## c-Si, As interstitial, most favourable atomic arrangement for each defect charge
HSE06 results
ΔEf (q = +1, EF = E_VBM) at a hydrostatic volume change ΔV/V0 = -1.5%: 213 meV
ΔEf (q = +1, EF = E_VBM) at a hydrostatic volume change ΔV/V0 = +1.5%: -208 meV
formation energy relative to the unstrained crystal at -2% biaxial strain in the (001) plane, most stable orientation, defect charge +1, Fermi energy at the valence band edge: 190 meV
formation energy relative to the unstrained crystal at +2% biaxial strain in the (001) plane, most stable orientation, defect charge +1, Fermi energy at the valence band edge: -341 meV
formation energy at -1% strain under [110] uniaxial stress relative to the unstrained crystal, charge state +1, energetically most favourable orientation, Fermi level at the valence band maximum: 93 meV
formation energy at +1% strain under [110] uniaxial stress relative to the unstrained crystal, charge state +1, energetically most favourable orientation, Fermi level at the valence band maximum: -104 meV

## w-AlN, Al-site Ge neighboring N-site C, most favourable atomic arrangement for each defect charge
HSE06 results
remark: not checked against measurements
ΔEf (q = +1, EF = E_VBM) at a hydrostatic volume change ΔV/V0 = -1.5%: 86 meV
ΔEf (q = +1, EF = E_VBM) at a hydrostatic volume change ΔV/V0 = +1.5%: -83 meV
ΔE_form (-2% biaxial strain, (001) plane, q = +1, EF at VBM): 88 meV
ΔE_form (+2% biaxial strain, (001) plane, q = +1, EF at VBM): -57 meV
formation energy at -1% strain under [100] uniaxial stress relative to the unstrained crystal, charge state +1, energetically most favourable orientation, Fermi level at the valence band maximum: 7 meV
formation energy at +1% strain under [100] uniaxial stress relative to the unstrained crystal, charge state +1, energetically most favourable orientation, Fermi level at the valence band maximum: -12 meV